Computed values

hydroxylated monoclinic ZrO2(-111), with 4.5 bridging OH per nm², surface Zr atom (bonded to 8 O; 1.9 Å below the adsorbate-free surface's top heavy atom) beside intact adsorbed Si(OEt)4, coverage 0.75 per nm² by r²SCAN ΔSCF on r²SCAN+rVV10 geometries (remark: its lab check passed, but had no case like this; a bond of the surface opens; less sure for a transition metal in a compound) => Zr 3d5/2 binding energy shift relative to the substrate peak 0.21 eV, initial-state term of ΔE<sub>B</sub>(Zr 3d5/2) relative to the substrate line 0.18 eV, Zr 3d5/2 XPS shift due to final-state effects, measured from the substrate's own peak 0.03 eV